DFT results

With r2SCAN, we obtain for Mn in Cu at 600 K a grain boundary segregation free energy of -0.234 eV, a ΔE_seg (deepest site) of -0.346 eV and a volume change per solute atom of 3.48 Å^3.

With r²SCAN+rVV10, we obtain for P-6m2 ZrTe(10-11) on Pm-3m Cu3Au(110), fit 2 a work of separation (WoS) of 2.57 J m-2, a shortest nearest-neighbor distance across the interface of 2.63 Å and a work function difference (ZrTe minus Cu3Au) of -1.15 eV.

With r²SCAN+rVV10, we obtain for monoclinic InTaO4(010) with a tetragonal HfO2(001) overlayer a shortest nearest-neighbor distance across the interface of 2.24 Å and an interface dipole of 1.08 eV.

With r²SCAN with HSE06 band edges, we obtain for GaP(001) contacted by ZrGe2 (remark: this method failed a lab check: a barrier's change between two contacts on one III–V crystal; this method failed a lab check: a barrier's change between two nitrides or other such compounds on Si or Ge) a ΦBn of 0.992 eV and a ΦBp of 1.24 eV.

Calculations on P6/mmm YGa2(10-11) on F-43m AgI(110) with r²SCAN+rVV10 (remark: this method failed a lab check: work of separation) yield a work of separation (WoS) of 0.848 J m-2.

Calculations on a cubic AlAs(110)/orthorhombic Sb2S3(100) junction with r²SCAN+rVV10 with HSE06 band edges yield a VBO (AlAs relative to Sb2S3) of 0.892 eV and a CBO (AlAs relative to Sb2S3) of 1.09 eV.

With r²SCAN+rVV10, we obtain for hexagonal CdBr2(0001) [4H polytype] with a monoclinic La2Si2O7(001) overlayer a work of separation (WoS) of 0.351 J m-2, a shortest nearest-neighbor distance across the interface of 2.14 Å and an interface dipole of -0.323 eV.

Calculations on monolayer phosphorene on Ag(100) with r²SCAN+rVV10 yield an unrelaxed work of separation W_sep of 0.945 J m-2, an interlayer distance of 2.57 Å, a contact work function of 4.30 eV and a vacuum-level shift ΔE_vac upon sheet adsorption of 0.186 eV.

Calculations on orthorhombic Sc2Se3(001) with a cubic CdF2(110) overlayer with r²SCAN+rVV10 yield a work of separation (WoS) of 1.25 J m-2, a shortest nearest-neighbor distance across the interface of 2.05 Å and an interface dipole of -1.31 eV.

With r²SCAN+rVV10, we obtain for orthorhombic Ba2ZnSb2(010) with an orthorhombic SrCaSn(100) overlayer a work of separation (WoS) of 0.877 J m-2, a shortest nearest-neighbor distance across the interface of 3.17 Å and an interface dipole of -0.298 eV.

With r2SCAN, we obtain for InP(110) contacted by PdCoO2 an interface energy of -1.72 J m-2.

Calculations on a tetragonal GeO2(110)/hexagonal YCuO2(11-22) junction, lattice match 2 with r²SCAN+rVV10 with HSE06 band edges yield a VBO (GeO2 relative to YCuO2) of -2.05 eV and a CBO (GeO2 relative to YCuO2) of -2.23 eV.

With r²SCAN+rVV10 with HSE06 band edges, we obtain for P63/mmc C(0001) on Pbcn AlTaO4(010) (remark: this method failed a lab check: a barrier's change between two metals on one substrate) a ΦBn of 1.89 eV and a ΦBp of 3.09 eV.

Calculations on tetragonal Si3Ge(112) [diamond structure (110)] with a cubic MgAg(110) overlayer with r²SCAN+rVV10 yield a shortest nearest-neighbor distance across the interface of 2.59 Å and an interface dipole of -0.680 eV.

Calculations on monolayer ZrNCl on Ti(10-11) with r²SCAN+rVV10 with HSE06 band edges (remark: the sheet didn't stay whole; this method failed a lab check: a barrier's change between two contacts, against spectra) yield a ΦBn of -0.326 eV and a ΦBp of 3.21 eV.

Calculations on an Al0.3125Ga0.6875As0.6875P0.3125/In0.5Al0.5As0.25P0.75 heterostructure grown on GaAs(001) with HSE06+SOC yield a CBO (In0.5Al0.5As0.25P0.75 relative to Al0.3125Ga0.6875As0.6875P0.3125) of -0.0845 eV, a VBO (Al0.3125Ga0.6875As0.6875P0.3125 relative to In0.5Al0.5As0.25P0.75) of 0.323 eV, a calculated energy gap of Al0.3125Ga0.6875As0.6875P0.3125 of 1.87 eV and a calculated energy gap of In0.5Al0.5As0.25P0.75 of 2.11 eV.

Calculations on an orthorhombic CsS(010)/tetragonal CuInS2(101) junction with r²SCAN+rVV10 with HSE06 band edges yield a VBO (CsS relative to CuInS2) of -0.344 eV and a CBO (CsS relative to CuInS2) of 1.17 eV.

With r²SCAN+rVV10, we obtain for the TiAl(101)/KCl(001) (rock salt structure) interface (remark: this method failed a lab check: a work of adhesion's change between two substrates) an interfacial cleavage energy of 0.310 J m-2, a min(W_sep, 2γ_metal) of 0.313 J m-2 and a θc of 148 °.

Calculations on Pnma Ni2Si(001) on I4/mmm Ca4Bi2O(001) with r²SCAN+rVV10 (remark: this method failed a lab check: work of separation) yield a work of separation (WoS) of 1.60 J m-2.

With r²SCAN+rVV10 with HSE06 band edges, we obtain for a cubic InP(110)/rhombohedral B(11-20) junction a VBO (InP relative to B) of -0.984 eV and a CBO (InP relative to B) of -1.66 eV.

With r²SCAN+rVV10, we obtain for tetragonal TlInTe2(100) with a hexagonal C(0001) overlayer a shortest nearest-neighbor distance across the interface of 3.68 Å and an interface dipole of -0.380 eV.

Calculations on monolayer MgAl2Se4 stacked on monolayer BiOBr with r²SCAN+rVV10 yield a binding energy per unit area of 11.2 meV/Å², an interlayer distance of 3.55 Å and an interface dipole of 0.0331 eV.

With r²SCAN+rVV10, we obtain for orthorhombic Cd2GeAs4(100) with a hexagonal YB2(10-10) overlayer (remark: this method failed a lab check: work of separation) a work of separation (WoS) of 1.79 J m-2.

With r²SCAN+rVV10, we obtain for orthorhombic Hf3AlN(001) with a tetragonal Sn(100) overlayer, lattice match 3 a work of separation (WoS) of 2.33 J m-2, a shortest nearest-neighbor distance across the interface of 2.92 Å and a work function difference (Sn minus Hf3AlN) of 0.495 eV.